r²SCAN predicts that RbCu₆As₂ [I4/mmm, tetragonal] has a phonon-limited resistivity at 300 K of 27.4 μΩ cm. r²SCAN gives TiNbB₄ [P6/mmm, hexagonal] a phonon-limited resistivity at 300 K of 5.9 μΩ cm. GGA-PBEsol predicts that RuRh₃Be₁₆Al₄ [P3m1, trigonal] has a phonon-limited resistivity at 300 K of 20.8 μΩ cm. r²SCAN predicts that Dy₆Ga₃Sn₇ [P6̄, hexagonal] has a phonon-limited resistivity at 300 K of 26.9 μΩ cm. r²SCAN predicts that LuScIr2 [Fm-3m] has a phonon-limited resistivity at 300 K of 3.6 μΩ cm. r²SCAN predicts that Li₂PdAs [F4̄3m, cubic] has a phonon-limited resistivity at 300 K of 27.1 μΩ cm. r²SCAN gives CaNi₂As₂ [I4/mmm, tetragonal] a phonon-limited resistivity at 300 K of 25.4 μΩ cm. r²SCAN predicts that LiCuSb [F4̄3m, cubic] has a phonon-limited resistivity at 300 K of 8.2 μΩ cm.